DFT results

r2SCAN+rVV10 run on wurtzite AlN with B on 8.33% of the cation sites and La on 8.33% of the cation sites, stress-free, one quasi-random Al40B4La4N48 cell (remark: not checked against measurements) finished: lattice constant a = 3.166 Å, lattice constant c = 4.980 Å
r2SCAN+rVV10 run on non-crystalline SiO2 with 4.1 surface OH per nm², reaction O-H* + O-Zr(NMe2)3* → (O)2Zr(NMe2)2* + HNMe2 (later ligand exchange; following O-H* + Zr(NMe2)4 → O-Zr(NMe2)3* + HNMe2; the grafted Zr is bonded to one O of the surface), 1.45 nm² cell (remark: not checked against measurements; one patch of a glass that a learned potential made) finished: reaction energy (to the separated products, at the best site found) = -0.18 eV
r2SCAN+rVV10 run on clean Si(001)-2×1, band of the wag of SiH2 bonded to two Ge (one mode per cell) at the reacting site after the step SiH2(g) → SiH2* (at neighbouring atoms of two dimers in one row (bare Ge and bare Ge)), 2.4 nm² cell (remark: the product may have lower forms) finished: harmonic wavenumber = 636 cm-1, harmonic wavenumber with D in place of H = 473 cm-1
HSE run on B1 MgO, Fe_Mg, in its lowest form at each charge (remark: the supercell may bias an open shell's anisotropy; not checked against measurements) finished: change in formation energy at a hydrostatic volume change of -1.5% (charge +1, Fermi level at the valence band top) = 9 meV, change in formation energy at a hydrostatic volume change of +1.5% (charge +1, Fermi level at the valence band top) = -7 meV, change in formation energy at -2% biaxial strain in the (001) plane in the most favourable orientation (charge +1, Fermi level at the valence band top) = 68 meV, change in formation energy at +2% biaxial strain in the (001) plane in the most favourable orientation (charge +1, Fermi level at the valence band top) = 15 meV, change in formation energy at -1% strain under uniaxial stress along [110] in the most favourable orientation (charge +1, Fermi level at the valence band top) = 36 meV, change in formation energy at +1% strain under uniaxial stress along [110] in the most favourable orientation (charge +1, Fermi level at the valence band top) = 42 meV
r2SCAN+rVV10 run on single Na atom on freestanding pristine graphene, where it lands, in a periodic sheet of 72 atoms finished: work function (on the atom's side) = 2.46 eV
ωB97X-D3(BJ) run on metathesis reaction RuOF4 + BH3 → RuH(O)F3 + BH2F in the gas phase finished: Ru-F distance (reacting bond in the first reactant) = 1.83 Å, Ru-F Mayer bond order (reacting bond in the first reactant) = 0.83, Hirshfeld charge on the Ru in the first reactant = 1.00 e, B-H distance (reacting bond in the second reactant) = 1.20 Å, B-H Mayer bond order (reacting bond in the second reactant) = 0.98, Hirshfeld charge on the B in the second reactant = 0.18 e
RPBE//rev-vdW-DF2 run on reaction Mo(N(CH3)2)4* → Mo(N(CH3)2)3* + N(CH3)2* on Mo(110) precovered with 3.4 C2H5 per nm², 1.75 nm² cell (remark: the reactant is unbound in this method, so this means little) finished: activation barrier from the adsorbed reactant = 0.56 eV
r2SCAN with spin–orbit coupling run on Pt2CuIn in P4/mmm (remark: not checked against measurements) finished: ballistic conductance per area (across the (001) plane) = 0.550 ×10¹⁵ S/m², ballistic conductance per area (across the (100) plane) = 0.413 ×10¹⁵ S/m², ballistic conductance per area (across the (110) plane) = 0.418 ×10¹⁵ S/m², ballistic conductance per area (across the (101) plane) = 0.513 ×10¹⁵ S/m², ballistic conductance per area (across the (111) plane) = 0.487 ×10¹⁵ S/m², ballistic conductance per area (mean over all planes) = 0.474 ×10¹⁵ S/m²